Q: What does r2SCAN, Reuss's bound at 300 K give for B33 TiNi (Cmcm)?
A: The r2SCAN-calculated K_Reuss at 300 K is 157.2 GPa.
In the lab, TiNi (phase not stated) shows a bulk modulus of 140 GPa.